[HSE06@PBE] Sn3S2Se (space group C2/m, No. 12), uniaxial [001] strain of -2%: computed band-gap energy = 0.4 eV